Simulation summary

CsCdAs (space group P4/nmm), (100) surface, 9.2 Å film; DFT-PBEsol; surface energy: 0.4 J/m²
(100)-oriented SrCo2GeP surface (space group I4mm, No. 107), 7.5 Å film; DFT-PBEsol; surface energy: 1.4 J/m²
CsCNSe (space group Pnma), (100) surface, 4.0 Å film; MACE-MPA-0 (machine-learned potential); surface energy: 0.1 J/m²
(001)-oriented NbRh8 surface (space group I4/mmm, No. 139), 5.7 Å film; DFT-PBEsol; surface energy: 2.9 J/m²
(100)-oriented Pb3Sn2S3Se2 surface (space group I4mm, No. 107), 8.4 Å film; DFT-r2SCAN; surface energy: 0.2 J/m²
Sc2Ti2Sn2O (space group I4/mmm), (100) surface, 4.1 Å film; DFT-HSE06 (remark: doubtful: it includes the strain energy of another functional's geometry); surface energy: 1.3 J/m²
Al5P2Sb3 (space group Imm2), (100) surface, 6.2 Å film; DFT-HSE06; surface energy: 0.7 J/m²
(100)-oriented TiMo6 surface (space group Fmmm, No. 69), 6.3 Å film; DFT (LDA) (remark: doubtful: it includes the strain energy of another functional's geometry); surface energy: 3.6 J/m²
(100)-oriented Pd7In surface (space group I4/mmm, No. 139), 3.9 Å film; DFT-HSE06 (remark: doubtful: it includes the strain energy of another functional's geometry); surface energy: 1.4 J/m²
Li2CaI4 (space group C2/m), (010) surface, 11.4 Å film; DFT (LDA) (remark: doubtful: it includes the strain energy of another functional's geometry); surface energy: 0.3 J/m²
(110)-oriented Pb3SnS2Se2 surface (space group P4/mmm, No. 123), 8.9 Å film; DFT (LDA) (remark: doubtful: it includes the strain energy of another functional's geometry); surface energy: 0.4 J/m²
(101)-oriented FrAlGe surface (space group P4/nmm, No. 129), 7.9 Å film; DFT-PBEsol; surface energy: 0.4 J/m²
(110)-oriented Ca4FeO5 surface (space group I4/m, No. 87), 10.4 Å film; DFT-PBEsol; surface energy: 1.1 J/m²
(100)-oriented La2ScTe2S2 surface (space group I4/mmm, No. 139), 4.8 Å film; MACE-MPA-0 (machine-learned potential); surface energy: 0.3 J/m²
(001)-oriented CsHg2GaTe4 surface (space group I222, No. 23), 14.1 Å film; DFT-PBEsol; surface energy: 0.1 J/m²
MgPtNiAl (space group F-43m), (110) surface, 4.3 Å film; DFT-PBEsol; surface energy: 1.3 J/m²